Computed values

DFT-PBEsol run on α-Pt2Si, gallium dopant on a platinum site (GaPt), doped with 3.12% gallium finished: electronic DOS in a window of about ±0.4 eV centered on the Fermi energy = 0.311 states/eV per atom
DFT-PBEsol run on MgZrPdCu (F-43m), (110) surface, 11.3 Å film finished: work function = 3.81 eV